Computed values

Compound; Symmetry; Method; Result
Y₆SbTe₃S₂; C2/m; r²SCAN+rVV10; "average Y Bader charge 1.66 e; average Sb Bader charge -1.94 e; average Te Bader charge -1.46 e; average S Bader charge -1.83 e"
Ta₂Cr₃B₄; P2₁/c; DFT-r2SCAN; "average Ta Bader charge 1.37 e; average Cr Bader charge 0.72 e; average B Bader charge -1.22 e"
MnCoGa₂; I4/mmm; DFT-r2SCAN; "average Mn Bader charge 0.46 e; average Co Bader charge -0.25 e; average Ga Bader charge -0.11 e"
CaAu4Ga2Sn; R-3m; DFT-r2SCAN; "average Ca Bader charge 1.47 e; average Au Bader charge -0.82 e; average Ga Bader charge 0.56 e; average Sn Bader charge 0.68 e"